First-principles data

formula, space group, system, method, remark, result
α-aluminium oxide, R3̄c, "Zn interstitial (Znᵢ), in the lowest form on its migration path", DFT-r2SCAN, a rival form or path lies close; not checked against measurements, "lowest principal value of the defect elastic dipole, q = +2, Fermi energy at the valence-band maximum (expansion positive) 9.5 eV; elastic dipole tensor, middle principal component, q = +2, E_F at VBM, positive if the defect expands the lattice 9.5 eV; P_1 in the +2 charge state for E_F = E_v (elastic dipole principal values ordered P_1 ≥ P_2 ≥ P_3, positive for dilatation of the crystal) 40.7 eV"
cubic yttrium(III) oxide, -, "Zn substituting for Y (ZnY), in its lowest form at each charge", DD-r²SCAN, not checked against measurements, "lowest principal value of the defect elastic dipole, q = -1, Fermi energy at the valence-band maximum (expansion positive) -7.0 eV; elastic dipole tensor, middle principal component, q = -1, E_F at VBM, positive if the defect expands the lattice -7.0 eV; P_1 in the -1 charge state for E_F = E_v (elastic dipole principal values ordered P_1 ≥ P_2 ≥ P_3, positive for dilatation of the crystal) -2.8 eV"